Calculated properties

| Formula | Space group | Functional | Average volume per atom [Å3/atom] |
|---|---|---|---|
| rhombohedral F6NaOs | R-3 | r2SCAN+rVV10 | 13.8 |
| RbIrTaO6 | Imm2 | r2SCAN+rVV10 | 15.1 |
| monoclinic Cl2HoO2Sc | P21/m | r2SCAN+rVV10 | 16.2 |
| trigonal Ba3Fe2O9Ru | P-3m1 | DFT (r2SCAN) | 12.7 |
| Ti2Co3IrBe2 | Pn-3m | DFT (r2SCAN) | 11.4 |
| rhombohedral AsNaSn | R3m | r2SCAN+rVV10 | 27.4 |
| ZnCoSe2 | P-4m2 | DFT (r2SCAN) | 22.0 |
| tetragonal Mg2NiRu3Sb2 | P-4m2 | DFT (r2SCAN) | 15.1 |
| cubic niobium trifluoride | Pm-3m | DFT-PBE | 18.0 |
| monoclinic C2O2S3 | P21 | r2SCAN+D4 | 18.2 |
| hexagonal GdO6Ra2W | P63/mmc | r2SCAN+U | 16.3 |
| Rb2FeTiO4 | C2 | r2SCAN+U | 25.7 |